Calculated properties

| Crystal | Symmetry | Functional | Remark | Piezoelectric stress coefficient (e14) [C/m²] |
|---|---|---|---|---|
| Zn2SnO4 | P4122 | r2SCAN | signs depend on the cell's orientation | 0.06 |